Simulation summary

Crystal  Symmetry  System  Functional  Remark  Result
Y3ZrAs4  Cmmm, #65  P atom occupying an As lattice site (PAs) (next to 4 Y and 2 Zr), 1 of 16 replaced  DFT (PBEsol)  -  energy of substitution -0.2 eV
NaHF2  Pnnm  -  SCAN+rVV10  -  theoretical energy band gap 7.8 eV
Cs2MnBr6  Fm-3m, #225  -  r²SCAN+rVV10  -  net spin moment 0.3 μB/atom
Zn4NiP7  P1, #1  middle dopant–dopant configuration  HSE06 hybrid DFT  doubtful: it includes the strain energy of another functional's geometry  pairwise interaction energy ΔE_int (positive = repulsive) -1.055 eV
Hf2ZrS4Se2  P-3m1, #164  neutral Zr antisite on the Hf site (ZrHf), simulation box of 36 atoms  HSE06+D3(BJ)  -  theoretical largest eigenvalue gap in the neighborhood of the Fermi level 0.768 eV; theoretical highest occupied to lowest unoccupied eigenvalue gap 0.768 eV
Sc5HfN6  C2/m, #12  -  BEEF-vdW  -  DOS near EF (about ±0.4 eV) 0.128 states/eV per atom
Mo5Ag(100) slab  C2/m, #12  7.7 Å thin film  HSE06 hybrid DFT  doubtful: it includes the strain energy of another functional's geometry  specific surface energy 2.7 J/m^2
CaNiGa6  P4/mmm, #123  Zn atom occupying a Ga lattice site (ZnGa) (5-fold site), 1 of 24 replaced  DFT (PBEsol)  doubtful: the average over energy may be far from the value at the Fermi level itself, and can even change the other way  DOS near EF (about ±0.4 eV) 0.278 states/eV per atom
CaAu2In2(100) slab  I4/mmm, #139  8.6 Å thin film  HISS  -  theoretical energy band gap 0.0 eV
pyrite-type palladium diselenide  -  Al atom occupying a Pd lattice site (AlPd), 1 of 8 replaced  SevenNet-l3i5 (machine-learned potential)  -  energy of substitution -0.9 eV
BaMo2F8  Immm, #71  -  SevenNet-l3i5 (machine-learned potential)  not the ground state  mean atomic volume 16 Å3/atom
Ti3AsSe3(0001) slab  P63/m, #176  8.8 Å thin film  DFT-LDA  -  DOS near EF (about ±0.2 eV) 1.101 states/eV per atom